At the RPA@PBEsol//r²SCAN+rVV10 level, (CH3)3SiCl adsorbed on bare Ru(0001) (not dissociated, surface concentration 0.99E14 cm-2) (remark: not checked against measurements; at best metastable, as a reacted form is lower in r2SCAN+rVV10) shows a binding energy to the surface (negative if bound) of -0.52 eV.